formula & system & theory & d(N_ads–Ni_surf), shortest [Å] & d$_{max}$(C-N) within the adsorbate [Å] & length of the C–C bond in the adsorbed state [Å] \\
\hline
tmeda adsorbed on Ni-terminated δ-Ni2Si(100) (axes b < a < c) & tmeda: tetramethylethylenediamine & rev-vdW-DF2 & 2.06 & 1.50 & 1.53 \\